Simulation summary

When AgRhF₅ in C2/c is calculated with DFT (r2SCAN), the mean Bader atomic volume of silver is 18.0 Å³, the mean Bader atomic volume of rhodium is 11.1 Å³ and the mean Bader atomic volume of fluorine is 13.7 Å³.

When plutonium pentafluoride (PuF₅) in I4/m is calculated with r2SCAN+rVV10, the mean Bader atomic volume of plutonium is 14.6 Å³ and the mean Bader atomic volume of fluorine is 14.7 Å³.